Computed values

Ag2SbBS4 in Pmn21 | r2SCAN | main component V_zz of the EFG tensor at Ag: 4.91 ×10²¹ V/m² | Ag quadrupolar asymmetry parameter η_Q: 0.70 | main component V_zz of the EFG tensor at Sb: -19.0 ×10²¹ V/m² | Sb quadrupolar asymmetry parameter η_Q: 0.03 | modulus of the antimony nuclear quadrupole coupling e²Qq/h: 249 MHz | Sb NQR frequency ν_NQR (highest line): 74.8 MHz